We ran DFT (PBEsol) on a neutral Si vacancy (site 1 of 6) in rhombohedral Sn₃Ge₇Si₆ (R3m) (48-atom cell, from the pure elements) (remark: doubtful: it relaxed to a cell whose proportions differ from the given one's by over 8%) and found that its formation enthalpy is 2.45 eV.